Computed values

formula  case  functional  remark  result
amorphous 2:1:1 indium-gallium-zinc oxide  O atom (bonded to 3 In and 1 Zn at 2.04 to 2.23 Å), pristine, quenched model 6  DFT-r2SCAN  such values missed their lab check; a learned potential made the glass  ¹⁷O quadrupolar coupling constant C_Q -1.80 MHz; EFG asymmetry parameter η 0.64
amorphous 10:1:1 indium-gallium-zinc oxide  O atom (bonded to 3 In; 3.07 Å from the defect) at an O vacancy holding one H (charge -1; as H on metal; the missing O was bonded to 4 In; nearest metals In at 2.2 Å, In at 2.4 Å, In at 2.5 Å, In at 2.6 Å and In at 2.6 Å)  DFT-r2SCAN  such values missed their lab check; a learned potential made the glass; it may ionize in a larger cell; metals trap two of the electrons, and in HSE06 such forms are almost never as stable as charge +1  ¹⁷O quadrupolar coupling constant C_Q 4.80 MHz; EFG asymmetry parameter η 0.34
amorphous InGaZnO4 (a-InGaZnO4)  O atom (bonded to 3 In, 1 Ga and 1 Zn; 3.86 Å from the defect) at an O vacancy (charge 0; the missing O was bonded to 1 In, 1 Ga and 2 Zn; nearest metals Zn at 1.5 Å, Ga at 2.0 Å, Zn at 2.3 Å, In at 2.9 Å and Ga at 3.3 Å)  DFT-r2SCAN  such values missed their lab check; a learned potential made the glass  ¹⁷O quadrupolar coupling constant C_Q 1.78 MHz; EFG asymmetry parameter η 0.10
amorphous 4:2:3 indium-gallium-zinc oxide  O atom (bonded to 1 In, 1 Ga and 1 Zn; to 2 In, 1 Ga and 1 Zn without the defect; 3.26 Å from the defect) at an O vacancy holding two H (charge 0; as two H on metals; the missing O was bonded to 4 In; nearest metals In at 2.1 Å, In at 2.2 Å, In at 2.6 Å, In at 2.6 Å and In at 3.3 Å)  DFT-r2SCAN  such values missed their lab check; a learned potential made the glass  ¹⁷O quadrupolar coupling constant C_Q 3.71 MHz; EFG asymmetry parameter η 0.31
a-GaZnO (Ga:Zn = 1:2)  O atom (bonded to 1 Ga and 3 Zn; 3.19 Å from the defect) at an O vacancy holding one H (charge -1; as H on metal; the missing O was bonded to 2 Ga and 1 Zn; nearest metals Zn at 1.6 Å, Ga at 1.8 Å, Zn at 3.0 Å, Ga at 3.2 Å and Zn at 3.3 Å)  DFT-r2SCAN  such values missed their lab check; a learned potential made the glass; metals trap two of the electrons, and in HSE06 such forms are almost never as stable as charge +1  ¹⁷O quadrupolar coupling constant C_Q 3.12 MHz; EFG asymmetry parameter η 0.63
amorphous Ga2O3 (a-Ga2O3)  O atom (bonded to 4 Ga; 3.60 Å from the defect) at interstitial H (charge -1; as H on metal; nearest metals Ga at 1.6 Å, Ga at 2.3 Å, Ga at 2.6 Å, Ga at 2.7 Å and Ga at 3.1 Å)  DFT-r2SCAN  such values missed their lab check; a learned potential made the glass; usually not the lowest form at this charge; includes a lasting rearrangement of the glass; the sign means little, as η is near 1  ¹⁷O quadrupolar coupling constant C_Q -3.05 MHz; EFG asymmetry parameter η 0.92
a-InZnO (In:Zn = 1:1)  O atom (bonded to 1 In and 3 Zn at 1.98 to 2.16 Å), pristine, quenched model 3  LAK on r2SCAN geometries  such values missed their lab check; a learned potential made the glass; the sign means little, as η is near 1  ¹⁷O quadrupolar coupling constant C_Q -1.96 MHz
amorphous In-Ga-Zn oxide (In:Ga:Zn = 1:3:6)  O atom (bonded to 2 Ga and 2 Zn; 3.80 Å from the defect) at interstitial H (charge -1; as a hydroxyl; nearest metals Zn at 2.4 Å, Zn at 2.4 Å, Zn at 2.6 Å, Ga at 2.7 Å and Ga at 2.8 Å)  HSE06 on r2SCAN geometries  such values missed their lab check; a learned potential made the glass; metals trap two of the electrons, and in HSE06 such forms are almost never as stable as charge +1; includes a lasting rearrangement of the glass  ¹⁷O quadrupolar coupling constant C_Q 2.96 MHz
a-InGaO (In:Ga = 3:1)  O atom (bonded to 3 In and 1 Ga at 2.07 to 2.26 Å), pristine, quenched model 2  LAK on r2SCAN geometries  such values missed their lab check; a learned potential made the glass  ¹⁷O quadrupolar coupling constant C_Q -2.22 MHz
amorphous In-Ga-Zn oxide (In:Ga:Zn = 1:4:1)  O atom (bonded to 3 Ga; 3.57 Å from the defect) at an O vacancy holding two H (charge +2; as one H on metal and a hydroxyl; the missing O was bonded to 1 In and 2 Ga; nearest metals Ga at 1.6 Å, Ga at 2.0 Å, In at 2.6 Å, Ga at 3.2 Å and Ga at 3.3 Å)  LAK on r2SCAN geometries  such values missed their lab check; a learned potential made the glass  ¹⁷O quadrupolar coupling constant C_Q 3.75 MHz
amorphous 2:1:3 indium-gallium-zinc oxide  O atom (bonded to 3 In and 1 Zn; to 2 In and 2 Zn without the defect; 3.39 Å from the defect) at an O vacancy (charge +2; the missing O was bonded to 1 In, 1 Ga and 2 Zn; nearest metals Zn at 1.8 Å, In at 2.1 Å, Zn at 2.5 Å, Ga at 2.7 Å and Zn at 3.1 Å)  DFT-r2SCAN  such values missed their lab check; a learned potential made the glass; includes a lasting rearrangement of the glass  ¹⁷O quadrupolar coupling constant C_Q -2.45 MHz; EFG asymmetry parameter η 0.41
a-InGaO (In:Ga = 1:1)  O atom (bonded to 1 In and 2 Ga; 2.83 Å from the defect) at interstitial H (charge +1; as a hydroxyl; nearest metals In at 2.7 Å, Ga at 2.7 Å, In at 2.7 Å, Ga at 2.8 Å and In at 2.9 Å)  HSE06 on r2SCAN geometries  such values missed their lab check; a learned potential made the glass; includes a lasting rearrangement of the glass  ¹⁷O quadrupolar coupling constant C_Q 6.89 MHz